scalar-relativistic LDA run on Ca–Kr pair (neutral atoms, isolated), different orbitals for different spins, lowest state found (remark: unlike r2SCAN's) finished: N↑ − N↓ at 1.1 Å separation = 2
r²SCAN run on amorphous InGaZnO4 of low density (5.24 g/cm³), O atom (bonded to 1 In, 1 Ga and 2 Zn; to 2 In and 2 Zn without the defect; 2.44 Å from the defect) at an O vacancy holding two H (charge +2; as one H on metal and a hydroxyl; the missing O was bonded to 2 Ga and 1 Zn; nearest metals Ga at 1.9 Å, Ga at 1.9 Å, Zn at 2.6 Å, In at 3.6 Å and Ga at 3.8 Å) (remark: such values missed their lab check; a learned potential made the glass) finished: ¹⁷O quadrupolar coupling constant C_Q = 2.68 MHz, EFG asymmetry parameter η = 0.28
ωB97M-V/C-PCM//B3LYP-D4 run on Si–N bond cleavage by HF at Si(NH2)2-NH in the Si(NH2)2NH(SiH2NH) ring (silicon nitride cluster model) in aqueous solution, 3 additional explicit water molecules, 1 M etchant, associative mechanism (remark: this method missed its lab check; the change with temperature is unreliable; probably overstates the barrier, as another protonated group would leave first; ωB97M-V's Si-N barriers are far below those from measured etch rates) finished: log10 of the pseudo-first-order Eyring rate constant per bond in s⁻¹ at 80 °C and 1 mol/L etchant = 8.4
RPBE//r2SCAN+rVV10 run on hydroxylated α-Al2O3(0001), with 15.3 bridging OH per nm², reaction O-H* + SiMe3(NC4H8) → O-SiMe3* + pyrrolidine (first ligand exchange), 1.37 nm² cell (remark: r2SCAN+rVV10 missed its lab check on barriers) finished: activation barrier relative to the adsorbed state = 2.65 eV, apparent barrier referenced to separated reactants = 3.11 eV, reverse activation energy from the adsorbed products = 2.40 eV, overall kinetic barrier for reaction and desorption (largest cumulative climb between any state and a later one) = 3.11 eV
r2SCAN-D4/SMD//B3LYP-D4 run on HF-mediated Si–O bond scission in the SiO2 model cluster Si(OH)3-OSi(OH)3 in water, 3 additional explicit water molecules, 1 M etchant, associative mechanism (remark: this method missed its lab check) finished: reactant-complex free energy at 25 °C, referenced to the free reactants = 2.7 kJ/mol, G_rel of the 1st TS (forming Si–F bond, 25 °C, zero at separated reactants) = 47.8 kJ/mol, Gibbs free energy at 25 °C of adduct intermediate Int1 referenced to the infinitely separated reactants = 24.4 kJ/mol, Gibbs free energy of the second transition state (H transfer) relative to the separated reactants at 25 °C = 24.5 kJ/mol, ΔG of the second intermediate vs. separated reactants (adduct, 25 °C) = 25.8 kJ/mol, G(TS3, Si-O breaking) − ΣG(isolated reactants) at 25 °C = 34.6 kJ/mol
ωB97M-V//ωB97X-D3(BJ) run on gas-phase dissociation BMe(NH2) → BMe + NH2 (remark: not checked against measurements) finished: dissociation energy at 0 K = 4.49 eV
HSE06 on r2SCAN geometries run on a-InGaZnO (In:Ga:Zn = 1:2:1), O atom (bonded to 1 In and 3 Ga at 1.92 to 2.26 Å), quenched sample no. 1, free of defects (remark: such values missed their lab check; a learned potential made the glass) finished: ¹⁷O quadrupolar coupling constant C_Q = 2.10 MHz
HSE06 on r2SCAN geometries run on am-In2O3, In atom (bonded to 5 O; 2.53 Å from the defect) at interstitial H (charge +1; as a hydroxyl; nearest metals In at 2.5 Å, In at 2.6 Å, In at 2.9 Å, In at 3.1 Å and In at 3.3 Å) (remark: such values missed their lab check, which had only other elements; a learned potential made the glass; the structure isn't a minimum in HSE06) finished: indium-115 quadrupolar coupling C_Q = 353 MHz
r2SCAN + Boltzmann transport run on Si-terminated MnP-type NiSi(001) under a thin melt-quenched Al2O3 layer, 103 Å² surface cell, crystal cut with its topmost layer 0.59 Å above the adjacent (Ni) layer, covered by 49 atoms/nm², mean of 2 samples (remark: this method missed its lab check on pure metals; a learned potential made the layer; the bare face reconstructs in this cell) finished: degree of diffuse electron scattering, 1 - p (0 when purely specular) = 0.718, dρ/d(1/t) per surface in the thick-film limit, averaged over transport directions = 12.69 μΩ cm nm, (ρ − ρ_bulk)·d per surface of a thick film, current parallel to [010] = 19.00 μΩ cm nm, (ρ − ρ_bulk)·d per surface of a thick film, current parallel to [100] = 6.47 μΩ cm nm
RPBE on rescaled rev-vdW-DF2 geometries run on carbon atom adsorbed on the Si termination of IrSi(011), axes b < a < c, 1.3 C atoms/nm², most stable site (remark: the same calculation in rev-vdW-DF2 missed its lab check on pure metals) finished: formation energy of adsorbed carbon from CH4(g) with 2 H2(g) as byproduct (negative means exothermic) = 3.04 eV
RPBE ΔSCF on r2SCAN+rVV10 geometries run on (2×2) phase of fcc-site O on Ir(111) at 1/4 ML coverage, surface Ir atom (bonded to 9 Ir, and to P of the adsorbate; 1.1 Å below the adsorbate-free surface's top heavy atom) beside intact adsorbed PH3, at a coverage of 0.98/nm² (remark: its lab check passed, but had no case like this; at best metastable, as a reacted form is lower) finished: EB(Ir 4f7/2) (EF = 0, calibrated to one experimental line) = 60.57 eV, Ir 4f7/2 core-level shift with respect to the substrate line = -0.24 eV
PBE0-D3(BJ)//ωB97X-D3(BJ) run on dissociation of SiHClI2 into SiHI2 and Cl in the gas phase (remark: not checked against measurements) finished: dissociation energy at 0 K = 4.36 eV
RPBE//PBE0-D3(BJ) run on gas-phase reaction cymene → cyclo[C(CH3)CHCHC(CHCH3)CHCH] + CH3, cymene: p-cymene finished: enthalpy of reaction at 298 K = 265.3 kJ/mol
harmonic transition-state theory on RPBE//rev-vdW-DF2 run on *WCl6 + *SiI3 → *WCl5 + *SiClI3 on Si-terminated tetragonal-phase WSi2(112) (remark: an adsorbate has partly split; only an estimate, as no saddle converged; further bonds break past the saddle) finished: log10 of the reverse rate constant in s⁻¹ at 300 °C, per site at unit coverages = 0.2
HSE06-D3(BJ)//r2SCAN+rVV10 run on Si(100)-(2×1) with one Si–OH and one Si–H per dimer and all Si–OH sites along the same edge of the row, MoO2Cl2 adsorbed on a full inhibitor layer of (dimethylamino)trimethylsilane (bound by SiMe3(NMe2) + H* → SiC3H9* + C2H7N; 3.4 per nm²), 1.18 nm² periodic slab model (remark: not checked against measurements) finished: molecular adsorption energy (negative if bound) = -0.41 eV
CCSD(T)//ωB97X-D3(BJ) run on vapor-phase ligand metathesis of SiF4 with AlH(CH3)2 giving SiHF3 and Al(CH3)2F (remark: not checked against measurements) finished: ΔH_rxn at 298 K = -51.1 kJ/mol
harmonic transition-state theory on rev-vdW-DF2 run on the reaction W((CH3)3CN)* + O* → W(CH3C(CH2)(CH3)N)* + OH* on W(110) (remark: this method missed its lab check on barriers; the barrier may be far too high, as the path may not begin at the reactant's lowest pose) finished: log10 of the reverse rate constant in s⁻¹ at 300 °C, per site at unit coverages = 4.4
HSE06 on r2SCAN geometries run on amorphous In-Ga-Zn oxide (In:Ga:Zn = 3:2:1), In atom (bonded to 5 O; 3.77 Å from the defect) at an O vacancy holding one H (charge +1; as H on metal; the missing O was bonded to 3 In and 1 Ga; nearest metals Ga at 2.1 Å, In at 2.2 Å, In at 2.3 Å, In at 2.6 Å and Zn at 3.6 Å) (remark: such values missed their lab check, which had only other elements; a learned potential made the glass) finished: indium-115 quadrupolar coupling C_Q = -240 MHz
r2SCAN+rVV10 run on P42/nmc tetragonal ZrO2 containing 6.25% lanthanum and 3.12% molybdenum on the metal sites, σ = 0, single SQS configuration, Zr29La2MoO64 (remark: not checked against measurements) finished: mean optical dielectric constant = 5.13
PBE0-D3(BJ)//ωB97X-D3(BJ) run on gas-phase dissociative ionization e⁻ + Si(tBu)Cl2 → Si(tBu)Cl + Cl⁺ + 2 e⁻ (remark: not checked against measurements) finished: thermochemical onset at 0 K = 16.58 eV
ωB97M-V/SMD//B3LYP-D4 run on HF-induced splitting of Si(NH2)3-N(CH3)SiH3 (SiCN model cluster) at its Si–N bond with H3O⁺ as co-reactant under aqueous conditions, associative mechanism, 3 additional explicit waters, preformed etchant complex at 1 mol/L (remark: this method missed its lab check) finished: ΔE_elec of the reactant complex vs. separated reactants = -109.0 kJ/mol, electronic energy of the first transition state (Si-F bond formation) relative to the separated reactants = -107.7 kJ/mol, electronic energy of formation of the first intermediate (adduct) from the isolated reactants = -196.9 kJ/mol, electronic energy change from the separated reactants to the second transition state, in which a new Si–O bond is formed = -167.1 kJ/mol, electronic energy of the second reaction intermediate (adduct) measured from the reactants at infinite separation = -179.6 kJ/mol, electronic energy of the third transition state (2 hydrogen transfers) with respect to the isolated reactants = -165.4 kJ/mol
r²SCAN run on hexagonal GaN (space group P6_3mc), wurtzite-type, equal biaxial tensile strain parallel to (10-10), out-of-plane lattice parameter optimized finished: εzz at εxx = εyy = 12% = -5.7 %
r2SCAN-D4//ωB97X-D3(BJ) run on the gas-phase dissociative ionization e⁻ + CoOBr → CoO⁺ + Br + 2 e⁻ (remark: not checked against measurements) finished: thermochemical onset at 0 K = 12.35 eV
r2SCAN+rVV10 run on m-HfO2 (110) slab in vacuum (P21/c, 8 cation layers), exchange of one O for 2 F on both faces, 3 per face per 38 Å² cell (remark: not checked against measurements) finished: specific surface energy (mean of both faces, relative to the crystal and free HF and H2O at 0 K) = -0.66 J/m², relative energy (references: monoclinic P21/c bulk, free HF and free H2O, 0 K) = -196.2 meV per cation, ΔE_rxn per O exchanged for 2 F (clean-slab reference, HF consumed, H2O formed, negative if favored) = -2.021 eV, magnitude of the vacuum-level step across the film = 0.00 eV, change in ionization potential relative to the bare film (from the bulk VBM, averaged over both surfaces) = 3.74 eV